PBEsol on r²SCAN+rVV10 geometries gives a free-standing (101) film of 6 cation layers cut from tetragonal (P42/nmc) ZrO2 (indexed on a 3.6 × 3.6 × 5.2 Å cell, with 2 H2O taken up on each face, doped with 1 Sr for Zr and 1 O vacancy per 45 Å² cell, dopants in the middle layers) (remark: not checked against measurements; includes a rearrangement of a face) an E_sol (from rock-salt SrO, releasing m-ZrO₂) of 0.299 eV per Sr.